Calculated properties

We ran HSE06 on Cl substituting for S in UPS (P4/nmm) (1 in 8) and found that its net magnetic moment of the simulation cell (spin only) is 19.41 μ_B and its largest atomic spin magnetic moment is 2.497 μ_B.
We ran rVV10 on a sheet of Sb3AsSe6 (P21/m) (1 layer) and found that its ionization potential (IP) is 5.14 eV.
When a (110)-oriented surface of HfPdAgIn (F$\bar{4}$3m) (slab thickness = 11.6 Å) is calculated with GGA-PBEsol, the WF is 4.41 eV.
We ran r²SCAN on Bi at the Ir position in orthorhombic tantalum iridium silicide (TaIrSi) (Pnma) (site fraction 1/8) and found that its cell parameter a is 6.444 Å, its cell length b is 3.823 Å, its unit-cell parameter c is 7.396 Å, its ⟨d$_{NN}$⟩ (dopant site, 4-fold coordination) is 2.678 Å and its ΔV$_{atom}$/V$_{atom}$ is 3.482 %.